A substitutional aluminum impurity at the silicon site complexed with a carbon vacancy in 3C-silicon carbide (space group F-43m, #216) was studied in HSE06, where its complex binding energy (energy released on pairing) for Fermi level in the middle of the gap equals 1.61 eV and its complex binding energy (energy released on pairing) for Fermi level at the conduction band minimum equals 0.86 eV. A substitutional nitrogen impurity at the oxygen site complexed with antisite silicon on the hafnium sublattice in hafnon (hafnium silicate) was studied in HSE06, where its complex binding energy (energy released on pairing) for Fermi level in the middle of the gap equals 0.89 eV, its complex binding energy (energy released on pairing) for Fermi level at the conduction band minimum equals -0.23 eV and its complex binding energy (energy released on pairing) for neutral defects equals 0.78 eV. A beryllium–oxygen divacancy in wurtzite beryllium oxide (space group P63mc, #186) was studied in PBE0, where its complex binding energy (energy released on pairing) for (V_Be–V_O)•• from V_Be× + V_O•• equals 1.58 eV, its complex binding energy (energy released on pairing) for (V_Be–V_O)• from V_Be′ + V_O•• equals 2.69 eV, its complex binding energy (energy released on pairing) for (V_Be–V_O)× from V_Be′′ + V_O•• equals 3.75 eV, its complex binding energy (energy released on pairing) for (V_Be–V_O)′ from V_Be′′ + V_O• equals 2.25 eV and its complex binding energy (energy released on pairing) for (V_Be–V_O)′′ from V_Be′′ + V_O× equals 0.46 eV. A substitutional magnesium impurity at the hafnium site complexed with a substitutional strontium impurity at the hafnium site in ordered Hf0.5Zr0.5O2 (space group Pc, #7) (modeled as an ordered alloy) was studied in r2SCAN (remark: the host may rearrange around Mg_Hf–Sr_Hf(+1); the host may rearrange around Mg_Hf(+1); a lower state of Mg_Hf(+1) may be missing), where its complex binding energy (energy released on pairing) for (Mg_Hf–Sr_Hf)• from Mg_Hf• + Sr_Hf× equals 1.38 eV. Within PBE0, a substitutional carbon impurity at the oxygen site complexed with a substitutional indium impurity at the gallium site in β-gallium(III) oxide (space group C2/m, #12) (remark: C_O–In_Ga(+4) may not be converged) is found to have a complex binding energy (energy released on pairing) for (C_O–In_Ga)•••• from C_O•••• + In_Ga× of -0.46 eV. A substitutional oxygen impurity at the nitrogen site complexed with a substitutional silicon impurity at the boron site in zinc-blende boron nitride was studied in PBE0, where its complex binding energy (energy released on pairing) for (O_N–Si_B)•• from O_N• + Si_B• equals -0.93 eV and its complex binding energy (energy released on pairing) for (O_N–Si_B)× from O_N′ + Si_B• equals 2.03 eV. Within HSE06, a substitutional magnesium impurity at the silicon site complexed with a nitrogen vacancy in β-silicon nitride (space group P63/m, #176) is found to have a complex binding energy (energy released on pairing) for (Mg_Si–V_N)• from Mg_Si× + V_N• of 3.78 eV, a complex binding energy (energy released on pairing) for (Mg_Si–V_N)′ from Mg_Si′′ + V_N• of 3.11 eV, a complex binding energy (energy released on pairing) for (Mg_Si–V_N)′′ from Mg_Si′′ + V_N× of 1.61 eV and a complex binding energy (energy released on pairing) for (Mg_Si–V_N)′′′ from Mg_Si′′ + V_N′ of -0.28 eV. A substitutional silicon impurity at the gallium site complexed with a substitutional zinc impurity at the gallium site in wurtzite gallium nitride was studied in HSE06, where its complex binding energy (energy released on pairing) for (Si_Ga–Zn_Ga)× from Si_Ga• + Zn_Ga′ equals 0.56 eV. Within HSE06, a substitutional nitrogen impurity at the oxygen site complexed with a substitutional yttrium impurity at the lanthanum site in A-lanthana (remark: a level of Y_La(-1) may be missing) is found to have a complex binding energy (energy released on pairing) for Fermi level at the conduction band minimum of -0.19 eV. Within r2SCAN, a substitutional silicon impurity at the gallium site complexed with a substitutional zinc impurity at the gallium site in CuAu-type In0.5Ga0.5As (modeled as an ordered alloy) is found to have a complex binding energy (energy released on pairing) for (Si_Ga–Zn_Ga)× from Si_Ga• + Zn_Ga′ of 0.29 eV. Within PBE0, a substitutional zirconium impurity at the hafnium site complexed with a hafnium vacancy in o-hafnia (space group Pca21, #29) (remark: Zr_Hf–v_Hf can rearrange into a lower defect; v_Hf can rearrange into a lower defect) is found to have a complex binding energy (energy released on pairing) for (Zr_Hf–V_Hf)′′ from Zr_Hf× + V_Hf′′ of 0.09 eV. Within HSE06, a substitutional silicon impurity at the zirconium site complexed with a zirconium vacancy in monoclinic zirconium dioxide (remark: the host may rearrange around Si_Zr–v_Zr(0); the host may rearrange around v_Zr(0); v_Zr can rearrange into a lower defect) is found to have a complex binding energy (energy released on pairing) for Fermi level at the host's own trapped hole's level of 0.28 eV and a complex binding energy (energy released on pairing) for neutral defects of 0.86 eV.